Computed values

At the r2SCAN level, HfN₄Ta₃ (#187) shows a minimum plasma frequency over all directions of 2.72 eV, an ω_p (maximum over directions) of 3.98 eV, a product of bulk resistivity and electron mean free path of 15.1 10⁻¹⁶ Ω m², a resistivity times electron mean free path along the axis where the product is smallest of 12.3 10⁻¹⁶ Ω m², a highest ρλ among the transport axes of 27.3 10⁻¹⁶ Ω m² and a Fermi velocity (RMS average) of 3.57 10⁵ m/s. According to r2SCAN, the Mn₃Pd₂Rh(0 1 0) surface (#12) has a vacuum work function of 4.41 eV.